First-principles data

crystal  symmetry  case  theory  remark  calculated band gap [eV]
Ga₆PSb₅  C2  -  HSE  -  0.8
BaRu2Ge2  Fddd  -  r²SCAN  -  0.0
InBiS₂ (010) surface  C2/m  3.7 Å film  HSE  -  1.2
Cs₄RhO₄ (100) surface  I4/m  4.3 Å film  GGA-PBEsol  not the ground state  0.3